{"formula": "gaseous ClO⁻", "case": "singlet, anion of: chlorine monoxide", "xc": "ωB97X-D3(BJ)", "interatomic distance d(O-Cl) [Å]": 1.668}